Simulation summary

| crystal | symmetry | system | functional | density of states within about 0.4 eV of the Fermi level [states/eV per atom] |
|---|---|---|---|---|
| NbPd5Zn | P4/mmm | Li substituting for Zn, 1 in 4 | HISS | 0.191 |
| AlPdZr₂ | P4/mmm | Hf at the Zr position (HfZr), on 1 of 16 sublattice sites | optB88-vdW | 0.770 |
| La₃Sb₂Sn | Immm | neutral O in an interstitial position (Oᵢ), supercell of 30 atoms | DFT-HSE06 | 0.439 |
| C₂WZr | P3 | Hf at the Zr position (HfZr) (6-fold site), on 1 of 9 sublattice sites | AM05 | 0.436 |
| Nb3S4 | P63/m | Sn substituting for Nb, 1 in 12 | optB88-vdW | 0.404 |
| Ag₅Al₇Y | C2 | - | DFT-HSE06 | 0.217 |
| AsLaSbY | R3m | neutral antisite Y on the La sublattice (YLa), supercell of 28 atoms | TASK | 0.052 |
| AlGe₃Sr₂Zn₄ | P4̄m2 | neutral B in an interstitial position (Bᵢ), supercell of 30 atoms | BEEF-vdW | 0.238 |